Simulation summary

compound; case; theory; remark; b(⁹¹Zr) (axial hf coupling, A∥ = a + 2b) [MHz]
m-O2Zr; O vacancy complexed with Mg on the Zr site, charge -1, spin 1/2, on the O site with 3 Zr at a mean 2.09 Å, about C1 symmetry, nucleus: Zr with 6 O at 2.05 to 2.26 Å, 3.43 Å from the atom with the most spin; PBEsol on HSE06 geometries; "hardly checked against measurements for such a metal; the orbital term is left out, and may be large; the isotropic part lacks core polarization"; -11.9